DFT results

Compound; System; Theory; Remark; Result
oxygen interstitial defect in amorphous In-Ga-Zn oxide of metal composition In:Ga:Zn = 1:2:1; charge -2, as an oxide ion, with O bonded to Ga at 1.92 Å, Ga at 2.00 Å, In at 2.11 Å, In at 2.18 Å; r2SCAN; a learned potential made the glass; "highest harmonic wavenumber of the defect with the host atoms frozen 596 1/cm; atoms-in-molecules (AIM) charge on that oxygen atom -1.31 e"
F on O's site in amorphous InGaZnO4; charge -1, as a fluoride ion, with two electrons trapped near it, with F bonded to Zn at 2.04 Å, In at 2.26 Å, In at 2.64 Å; r2SCAN; "a learned potential made the glass; in a larger cell the conduction band may take its electrons"; "highest harmonic wavenumber of the defect with the host atoms frozen 356 1/cm; atoms-in-molecules (AIM) charge on that fluorine atom -0.81 e"
Cl on O's site in amorphous In-Ga-Zn oxide (In:Ga:Zn = 3:1:1); charge -1, as a chloride ion, with two electrons trapped near it, with Cl bonded to Zn at 2.33 Å, In at 2.58 Å, Ga at 2.68 Å; r2SCAN; "a learned potential made the glass; in a larger cell the conduction band may take its electrons"; "highest harmonic wavenumber of the defect with the host atoms frozen 251 1/cm; atoms-in-molecules (AIM) charge on that chlorine atom -0.65 e"
interstitial O in amorphous In-Zn oxide (In:Zn = 1:5); charge -2, as an oxide ion, with O bonded to Zn at 2.12 Å, Zn at 2.15 Å, In at 2.15 Å, In at 2.18 Å, Zn at 2.20 Å; r2SCAN; "a learned potential made the glass; in a larger cell the conduction band may take its electrons"; "highest harmonic wavenumber of the defect with the host atoms frozen 496 1/cm; atoms-in-molecules (AIM) charge on that oxygen atom -1.32 e"
Cl on O's site in amorphous In-Ga oxide (In:Ga = 3:1); charge +1, as a chloride ion, with Cl bonded to Ga at 2.23 Å, In at 2.46 Å, Ga at 2.56 Å; r2SCAN; a learned potential made the glass; "highest harmonic wavenumber of the defect with the host atoms frozen 352 1/cm; atoms-in-molecules (AIM) charge on that chlorine atom -0.62 e"
N on O's site in amorphous In2O3; charge -1, as a nitride ion, with N bonded to In at 2.11 Å, In at 2.18 Å, In at 2.23 Å, In at 2.26 Å; r2SCAN; "a learned potential made the glass; in a larger cell the conduction band may take its electrons"; "highest harmonic wavenumber of the defect with the host atoms frozen 618 1/cm; atoms-in-molecules (AIM) charge on that nitrogen atom -1.48 e"
single water molecule incorporated molecularly or as two hydroxyl groups in amorphous indium gallium zinc oxide (In:Ga:Zn = 4:1:1); charge 0, as two hydroxyls, with O bonded to Ga at 2.04 Å, In at 2.34 Å, In at 2.38 Å, and O bonded to In at 2.21 Å, In at 2.24 Å, In at 2.28 Å; r2SCAN; a learned potential made the glass; "highest harmonic wavenumber of the defect with the host atoms frozen 3647 1/cm; mean QTAIM charge of those O atoms -1.29 e"
fluorine interstitial defect in amorphous In-Ga-Zn oxide of metal composition In:Ga:Zn = 1:1:2; charge -1, as a fluoride ion, with F bonded to Zn at 2.00 Å, Ga at 2.10 Å, Zn at 2.14 Å; r2SCAN; a learned potential made the glass; "highest harmonic wavenumber of the defect with the host atoms frozen 385 1/cm; atoms-in-molecules (AIM) charge on that fluorine atom -0.79 e"
one F atom replacing one O atom in amorphous In-Ga-Zn oxide (In:Ga:Zn atomic ratio 1:3:6); charge -1, as a fluoride ion, with two electrons trapped near it, with F bonded to Ga at 1.92 Å, Zn at 2.18 Å, Zn at 2.33 Å, Zn at 2.34 Å; r2SCAN; "a learned potential made the glass; in a larger cell the conduction band may take its electrons"; "highest harmonic wavenumber of the defect with the host atoms frozen 372 1/cm; atoms-in-molecules (AIM) charge on that fluorine atom -0.81 e"
substitutional fluorine impurity (F_O) in an amorphous oxide of In and Ga in the atomic ratio 2:1; charge -1, as a fluoride ion, with two electrons trapped near it, with F bonded to Ga at 1.87 Å, In at 2.25 Å; r2SCAN; "a learned potential made the glass; in a larger cell the conduction band may take its electrons"; "highest harmonic wavenumber of the defect with the host atoms frozen 433 1/cm; atoms-in-molecules (AIM) charge on that fluorine atom -0.80 e"
substitutional nitrogen impurity (N_O) in an amorphous oxide of Ga and Zn in the atomic ratio 5:1; charge -1, as a nitride ion, with N bonded to Ga at 1.79 Å, Ga at 1.85 Å, Ga at 1.86 Å; r2SCAN; a learned potential made the glass; "highest harmonic wavenumber of the defect with the host atoms frozen 863 1/cm; atoms-in-molecules (AIM) charge on that nitrogen atom -1.59 e"
substitutional fluorine impurity (F_O) in an amorphous oxide of In and Ga in the atomic ratio 1:5; charge state +1, fluoride ion, F–Ga bond lengths 1.97 and 2.08 Å; r2SCAN; a learned potential made the glass; "highest harmonic wavenumber of the defect with the host atoms frozen 371 1/cm; atoms-in-molecules (AIM) charge on that fluorine atom -0.80 e"
interstitial Cl in amorphous In-Ga-Zn oxide (In:Ga:Zn = 1:3:2); charge -1, as a chloride ion, with Cl bonded to Ga at 2.52 Å, Ga at 2.59 Å, Zn at 2.67 Å; r2SCAN; a learned potential made the glass; "highest harmonic wavenumber of the defect with the host atoms frozen 233 1/cm; atoms-in-molecules (AIM) charge on that chlorine atom -0.70 e"
N on O's site in amorphous In-Ga-Zn oxide (In:Ga:Zn = 4:2:3); charge -1, as a nitride ion, with N bonded to Ga at 1.88 Å, Ga at 1.91 Å, In at 2.12 Å, In at 2.35 Å; r2SCAN; a learned potential made the glass; "highest harmonic wavenumber of the defect with the host atoms frozen 671 1/cm; atoms-in-molecules (AIM) charge on that nitrogen atom -1.58 e"
substitutional fluorine impurity (F_O) in an amorphous oxide of Ga and Zn in the atomic ratio 1:1; charge -1, as a fluoride ion, with two electrons trapped near it, with F bonded to Ga at 1.90 Å, Zn at 2.01 Å; r2SCAN; a learned potential made the glass; "highest harmonic wavenumber of the defect with the host atoms frozen 456 1/cm; atoms-in-molecules (AIM) charge on that fluorine atom -0.80 e"
O interstitial in amorphous In-Zn-O (In:Zn = 1:1); charge -2, as an oxide ion, with O bonded to Zn at 2.01 Å, In at 2.14 Å, In at 2.18 Å, In at 2.22 Å; r2SCAN; a learned potential made the glass; "highest harmonic wavenumber of the defect with the host atoms frozen 546 1/cm; atoms-in-molecules (AIM) charge on that oxygen atom -1.30 e"